Calculated properties

With r²SCAN+rVV10, we obtain for a 5-atom W cluster on bare β-Si3N4(0001) (lowest flat-lying form) (remark: the surface is metastable, as it has a lower form; the flat form isn't level) a shortest W-W distance within the cluster of 2.33 Å, a shortest distance to a surface N atom of 1.93 Å, a net Bader charge on the cluster of 3.20 e, a net Hirshfeld spin moment on the cluster of 1.7 μB and an adhesion energy against the free cluster frozen in this shape (positive if bound) of 19.24 eV.
Calculations on W_2/NH-TiN(111) (full NH layer on the next N sites) (most stable isomer lying flat on the surface) with r²SCAN+rVV10 (remark: an idealized termination) yield a shortest W-W distance within the cluster of 2.55 Å, a shortest distance to a surface N atom of 1.90 Å, a net Bader charge on the cluster of 1.89 e, a net Hirshfeld spin moment on the cluster of 0.0 μB and an adhesion energy against the free cluster frozen in this shape (positive if bound) of 6.28 eV.